Formula & Theory & Mean Bader charge (La) [e] & Mean Bader charge (Cu) [e] & Mean Bader charge (O) [e] \\
\hline
cubic perovskite CuLaO$_3$ & DFT (r2SCAN) & 2.18 & 1.42 & -1.20 \\